Compound	System	Functional	Remark	Result
Ir (fcc) sigma-3 (111)[1-10] symmetric tilt grain boundary containing N	one solute atom per 0.77 nm²	PBEsol	only its sign in r2SCAN was checked against measurements	Rice-Wang change in the work of separation per solute atom (negative if embrittling) (solute at its most stable site on either fracture surface) -3.16 eV
Sb on the Si site at the coincidence interface between tetragonal MoSi2(110) and Ti-terminated TiN(111)	one solute atom per 0.71 nm², matched at 4:9 surface cells, rotated by 0.1°, TiN strained by 0.9% and 0.6%	PBEsol	the same calculation in r2SCAN missed its lab check; an idealized interface, with no sites tried inside the TiN; the conductor would break within itself first	Rice-Wang change in the work of separation per solute atom (negative if embrittling) (solute on the MoSi2 fracture surface) -1.73 eV